Calculated properties

Calculations on monoclinic Pb2Si4C3Ge3 [Cm] with r²SCAN yield a cell volume per atom of 18.7 A^3/atom.
Calculations on V_N[0] (site 7 of 8) in monoclinic GeSi2N4 [Pm] (supercell of 28 atoms) with GGA-PBEsol (remark: doubtful) yield a M_tot per cell of 0.130 μ_B and a largest atomic spin magnetic moment of 0.026 μ_B.